Calculations on hexagonal Sc<sub>4</sub>AuAlC<sub>2</sub> [P-6m2, no. 187] with r2SCAN yield an occupied C 2p band center relative to the Fermi level of -2.14 eV.
With r2SCAN+rVV10, we obtain for rhombohedral LaScTe<sub>2</sub> [R-3m, no. 166] an occupied Te 5s band center relative to the Fermi level of -12.55 eV, an occupation n_5p per Te atom of 4.5 and an occupied Te 5p band center relative to the Fermi level of -4.29 eV.
Calculations on Ba2TaSe2S2 [I4/mmm] with r2SCAN+rVV10 yield an occupied S 3p band center relative to the Fermi level of -4.34 eV.
With r2SCAN+rVV10, we obtain for monoclinic Ag<sub>2</sub>HgGeTeSe<sub>3</sub> [Cm, no. 8] an occupied Se 4p band center relative to the Fermi level of -3.19 eV.
Calculations on rhombohedral Zr<sub>5</sub>Sn<sub>2</sub>C<sub>3</sub> [R-3m, no. 166] with r2SCAN yield an occupied C 2p band center relative to the Fermi level of -3.36 eV.
Calculations on monoclinic Pb<sub>6</sub>BiSb<sub>2</sub>I<sub>3</sub> [C2/m, no. 12] with r2SCAN+rVV10 yield an occupied I 5p band center relative to the Fermi level of -3.70 eV.
With r2SCAN, we obtain for Y5GaS5 [C2/m] an occupied S 3p band center relative to the Fermi level of -3.88 eV.
Calculations on orthorhombic Y<sub>2</sub>GaP [Cmcm, no. 63] with r2SCAN yield an occupied P 3p band center relative to the Fermi level of -2.80 eV.